Calculated properties

Crystal & Symmetry & Case & Theory & Remark & Result \\
\hline
one niobium atom incorporated on the iridium sublattice of IrSi at 0.8 Å below the silicon-terminated (011) face & - & crystal axes b, a, c in order of increasing length & rev-vdW-DF2 & this method missed its lab check on pure metals & substitutional energy of Nb at the Ir site (μ_Nb and μ_Ir from the pure solids) 0.84 eV; segregation energy relative to the equivalent site 3.5 Å below the surface (negative if this site is favored) 0.17 eV \\
monoclinic hafnia & - & nearest-neighbor C_O–Si_Hf pair, charge -1, spin 1/2, on the O site with 4 Hf at a mean 2.20 Å, about C1 symmetry, nucleus: C with 1 Si at 1.85 Å and 3 Hf at 2.33 to 2.51 Å, part of the defect and with the most spin & r2SCAN on HSE06 geometries & this charge is never the stable one & spin-up minus spin-down electron count in the atom's Voronoi cell 0.709 electrons \\
α-cristobalite SiO2(101) surface with 4.9 single silanol groups per nm² & - & O atom (in C3H9O4Si; bonded to O and Si) of the adsorbed product of the step O-SiMe2(OMe)* + O3 → O-SiMe(OMe)(OOOMe)* (earlier: SiMe2(OMe)2 binds at O-H and loses OMe as MeOH), coverage = 0.61/nm2 & HSE06 ΔSCF on r2SCAN+rVV10 geometries & its lab check passed, but had no case like this; the product may have lower forms; less sure, as electrons probably drifted into a level that the hole pulls down & BE(O 1s) relative to E_vac of the surface prior to adsorption (single-line experimental calibration) 539.02 eV; XPS chemical shift of O 1s from the substrate component 1.07 eV \\
reaction Rh(C2H4)2(acac)* → Rh(C2H4)(acac)* + C2H4* on Rh(111) precovered with 10.2 Si per nm² & - & 1.57 nm² cell, acac: acetylacetonate & optB88-vdW//rev-vdW-DF2 & the same calculation in rev-vdW-DF2 missed its lab check on clean surfaces' barriers; the surface itself rearranges; a bond is so stretched that an adsorbate may be little more than its pieces; an adsorbed state may be short-lived; no saddle was found on the path; further bonds break past the saddle & maximum energy along the proposed reaction path, relative to the adsorbed reactant 0.55 eV \\
H-Ge(111) surface with each top Ge atom singly terminated & - & etch step (*Ge)GeH3 → *GeH + GeH2(g) (GeH2 leaving; once the site has reacted with 2 H2), computational cell spanning 1.25 nm² in the surface plane & r2SCAN+rVV10 & the saddle covers only part of the step & outward dipole moment of the cell at the TS relative to the unreacted surface 0.01 e Å; Hirshfeld charge at the saddle point on the H atom taking part in the reaction -0.04 e \\
fourth transition state in the aqueous cleavage of the Ti-O bond of TiF3-OSi(OH)3 (a cluster model of a silicate of Ti) by HF2⁻ & - & 3 further explicit waters, etchant at 1 mol/L, a path on which the metal first binds the new group; at this point: Ti-O breaks & B3LYP-D4/C-PCM & - & d(Ti–O) for the bond to the leaving group 3.115 Å; imaginary frequency (absolute value) 70 cm^-1 \\
near-surface outward diffusion of atomic C in the Si-terminated ZrSi2(021) slab & - & axes c < a < b, 1.6 C atoms/nm², from its most stable site 2.58 to 5.16 Å deep to that up to 2.58 Å deep & RPBE on rescaled rev-vdW-DF2 geometries & not checked against measurements & overall energy barrier without zero-point correction 0.84 eV \\
clean GaN(0001)-(2×2) surface with Ga adatoms & - & reaction NH2N(CH3)2(g) → NH2* + N(CH3)2* (dissociative adsorption; NH2 goes to the Ga rest atom and N(CH3)2 to the Ga adatom) at an adatom and the nearest rest atom (bare Ga and bare Ga), cell cross-section 1.05 nm² parallel to the surface & r2SCAN+rVV10 & - & ZPE correction to the activation barrier, relative to the adsorbed state -0.09 eV; ZPE correction to the apparent activation barrier, measured from the separated reactants -0.03 eV; ΔZPE_ads before reaction 0.06 eV; zero-point energy correction to the reaction energy from the separated reactants to the product -0.01 eV \\
fluorine incorporated in place of oxygen in an amorphous Ga-Zn-O network (Ga-to-Zn ratio of 5 to 1) & - & O site, first coordination shell in the undefected structure: 2 Ga (1.81, 1.92 Å) + 1 Zn (2.02 Å) & r²SCAN & a learned potential made the glass; not checked against measurements; one site in one model; the ion has left its site, so it's more like an interstitial near a neutral vacancy & Ec − ε(+1/−1) -0.61 eV \\
MnCl2(10-14) & - & reaction Mn* + Cl* + H(Me2amd)(g) → Mn(Me2amd)* + HCl(g) (Me2amd = N,N'-dimethylacetamidinate) at a top Mn atom (originally bonded to 5 Cl), simulation cell with a 1.58 nm² cross-section parallel to the surface & RPBE//r2SCAN+rVV10 & not checked against measurements & ligand-uptake reaction energy 0.95 eV \\
gallium arsenide & F-43m & interstitial F at the core of the 30° Shockley partial dislocation with As core atoms, Burgers vector 1/6⟨112⟩, line along ⟨110⟩, glide plane (111), core structure: glide set, with its core atoms paired along the line, one defect per 16.0 Å of line & r²SCAN & - & dNN(F), bulk, q = -1 2.30 Å; Löwdin charge of F in the bulk, charge state -1 -0.52 e \\
InF3(01-12) & - & ligand transfer F* + SiHCl(CH3)2 → H* + SiFCl(CH3)2, which hands H to a top In atom (originally bonded to 6 F), simulation cell with a 1.17 nm² cross-section parallel to the surface & transition-state theory on ωB97M-V//r2SCAN+rVV10 & r2SCAN+rVV10 missed its lab check on barriers; other bonds change too; the products lie above the transition state & log10(rate/s⁻¹) per free site, from the gas at 1 Torr and 150 °C 1.8; log10(rate/s⁻¹) per free site, from the gas at 1 Torr and 250 °C 1.6; log10(rate/s⁻¹) per free site, from the gas at 1 Torr and 350 °C 1.4 \\
In-Ga-Zn oxide (amorphous, 1:4:1 metal atomic ratio) & - & O atom (bonded to 1 In and 2 Ga; 2.60 Å from the defect) at interstitial H (charge -1; as H on metal; nearest metals In at 1.9 Å, Ga at 1.9 Å, Zn at 2.6 Å, Ga at 2.8 Å and Zn at 3.1 Å) & LAK on r2SCAN geometries & such values missed their lab check; a learned potential made the glass; usually not the lowest form at this charge; includes a lasting rearrangement of the glass & C_Q(¹⁷O) 4.50 MHz \\
gas-phase dissociation WCl5(py) → WCl5 + pyridine & - & py: pyridine & ωB97M-V//ωB97X-D3(BJ) & not checked against measurements & BDE at 0 K 1.31 eV \\
polar Pca2_1 Hf0.5Zr0.5O2(001) slab between the Ti faces of two TiN(111) electrodes shorted together & - & 8 cation planes thick, ordered alloy, rock-salt TiN strained to fit the film, abrupt single-domain model, polarization counted from cubic fluorite, with Ta in place of all the outermost cations and 1/2 O added for each outermost cation at its top interface, polarized toward the top interface & r2SCAN+rVV10 & not checked against measurements & out-of-plane electric field E_film (negative if opposed to the polarization P) 1.3 MV/cm \\
amorphous In-Ga-Zn oxide (In:Ga:Zn = 2:3:1) & - & Zn atom (bonded to 4 O; 2.70 Å from the defect) at an O vacancy (charge +2; the missing O was bonded to 2 Ga and 1 Zn; nearest metals Ga at 2.0 Å, Zn at 2.1 Å, Zn at 2.7 Å, Ga at 3.2 Å and Ga at 3.2 Å) & r²SCAN & such values missed their lab check; a learned potential made the glass; includes a lasting rearrangement of the glass & C_Q (e²qQ/h) of ⁶⁷Zn 29.1 MHz; η (EFG) 0.16 \\
hydroxylated MgO(111) surface with 13.1 bridging OH groups per nm² & - & N atom (bonded to 2 C and Hf; accepting an H bond from O; one of 3 alike) of intact adsorbed Hf(NMe2)4, coverage = 1.09/nm2 & HSE06 ΔSCF on r2SCAN+rVV10 geometries & its lab check passed, but had no case like this & BE(N 1s) relative to E_vac of the surface prior to adsorption (single-line experimental calibration) 401.14 eV \\
bixbyite indium(III) oxide & - & Sr_In, 8a site, CN = 6 (O), d_avg = 2.18 Å & HSE06 & - & shortest Sr–O bond length, q = +1 2.39 Å; Δr(Sr) from the lattice site, q = +1 0.02 Å; shortest Sr–O bond length, q = -1 2.41 Å; Δr(Sr) from the lattice site, q = -1 0.00 Å \\
H2(ads) → 2 H(ads) on Ru(0001) covered with 9.8 NH nm⁻² & - & 1.02 nm² of surface per periodic cell & rev-vdW-DF2 & this method missed its lab check on clean surfaces' barriers; the layer rearranges into a higher form than its reference, and a lower one may exist; getting through the layer probably has a higher barrier & ETS − EIS, with the adsorbed reactant as initial state 0.13 eV; activation energy of the reverse reaction from the separately adsorbed products 0.38 eV; Ea,app (from the gas-phase reactant) 0.02 eV \\
Si(100)-(2×1), with one Cl on each dimer atom & - & etch step (*Si)SiCl3 + F(g) → *Si• + SiCl3F(g) (F• breaking the last Si-Si back bond; once the site has reacted with 2 Cl2), 1.18 nm² cell & HSE06-D3(BJ)//r2SCAN+rVV10 & not checked against measurements; includes the strain of a crowded layer & ΔE (separated reactants → separated products) -6.03 eV; ΔE from separated reactants to adsorbed products, prior to desorption -6.42 eV; desorption energy (E_des) of the gas-phase product 0.39 eV \\
a 4-layer stack of GaSe in AbbA BaaB AccA CaaC stacking & - & sites lettered from the bottom, anions in capitals & rev-vdW-DF2 & not checked against measurements & in-plane lattice constant held at the single-layer value 3.783 Å; ΔV (top vacuum − bottom vacuum) -23.2 mV; vertical electric polarisation P_2D (upwards taken as positive) -0.205 pC/m \\
CF2O adsorbed on Pt(111) & - & - & optB88-vdW//rev-vdW-DF2 & the same calculation in rev-vdW-DF2 missed its lab check & adsorption energy, with more negative values meaning stronger binding -0.27 eV; formation energy ΔEf with respect to gaseous H2O, CH4, HF and H2 2.41 eV \\
the gas-phase dissociative electron attachment e⁻ + MgCpCl → MgCp⁻ + Cl & - & - & ωB97M-V//ωB97X-D3(BJ) & not checked against measurements & thermodynamic threshold energy at 0 K 3.94 eV \\
otherwise clean adatom-terminated Ge(111)(2×2) & - & reaction I* + H* → HI(g) (recombinative desorption) at an adatom and the nearest rest atom (Ge-I and Sn-H), cell cross-section 1.66 nm² parallel to the surface & RPBE//r2SCAN+rVV10 & r2SCAN+rVV10 missed its lab check on barriers; the saddle may be that of another motion & activation energy 0.83 eV; reverse barrier from the adsorbed products -0.06 eV; Ea,overall incl. desorption (largest energy increase from any state to a later one) 0.89 eV \\
titanium & P6_3/mmc & He_i, additional low-lying site, He in 4-fold Ti coordination, offset by 1.65 Å from the nearest unrelaxed Ti position & r²SCAN & rough, from a coarse k-mesh & relaxation volume 7.6 Å³ \\
corundum (aluminum oxide) & - & nearest-neighbor Hf_Al–Zn_Al pair, charge +1, spin 1/2, about C1 symmetry, nucleus: Zn with 6 O at 1.91 to 2.19 Å, part of the defect, 1.95 Å from the atom with the most spin & HSE06 & HSE06, which gave the structure, may spread the hole too far; the isotropic part lacks core polarization & a_iso(⁶⁷Zn) -68.4 MHz; ⁶⁷Zn dipolar hyperfine coupling T (A∥ = a_iso + 2T) 15.6 MHz \\
molybdenum phosphide & P-6m2 & Ge_i & PBEsol on r2SCAN geometries & not checked against measurements; it pushes an atom of P off its site & dissolution energy of Ge, referenced to bulk Ge 5.72 eV \\
In-Ga-Zn oxide (amorphous, 3:1:1 metal atomic ratio) & - & O atom (bonded to 4 In; 3.47 Å from the defect) at an O vacancy holding one H (charge +1; as H on metal; the missing O was bonded to 2 In and 2 Zn; nearest metals Zn at 1.7 Å, Zn at 1.8 Å, In at 2.5 Å, In at 2.7 Å and Zn at 3.6 Å) & HSE06 on r2SCAN geometries & such values missed their lab check; a learned potential made the glass & C_Q(¹⁷O) 3.91 MHz \\
surface reaction SiH3SiH2_ads → SiH3_ads + SiH2_ads at the Si/Ti-terminated (0001) surface of Ti5Si3 & - & - & optB88-vdW//rev-vdW-DF2 & not checked against measurements; the program warned about an electronic state & reaction energy E_rxn, non-interacting separate adsorbates -0.92 eV \\
the reaction Ir(MeCp)(chd)(g) + 9/4 N2H4(g) → Ir(s) + C6H6(g) + 9/2 HCN(g) + 15/4 H2(g) + 3/2 CH4(g) & - & chd: 1,3-cyclohexadiene & rev-vdW-DF2 & this method missed its lab check, putting depositions too far uphill & ZPE-uncorrected reaction energy (electronic energies only) 2.97 eV; Gibbs reaction energy at 200 °C, all gases at 1 bar each -3.48 eV; Gibbs reaction energy at 300 °C, all gases at 1 bar each -4.56 eV; Gibbs reaction energy at 400 °C, all gases at 1 bar each -5.65 eV \\
bare TiN(100) surface & - & ordered monolayer of the phosphonic acid C18H39O3P (R-PO(OH)2 → RPO3H* + ½ H2, R = octadecyl), Γ = 3.74 molecules nm⁻², 1/cell & rev-vdW-DF2 & this kind of calculation missed its lab check; such tilts were far too large & tail tilt angle θ from the surface normal 47 degrees \\
gas-phase dissociation TiCl3(Me-amd) → TiCl2(Me-amd) + Cl & - & Me-amd: N,N'-dimethylacetamidinato & ωB97M-V//ωB97X-D3(BJ) & not checked against measurements & BDE at 0 K 3.16 eV \\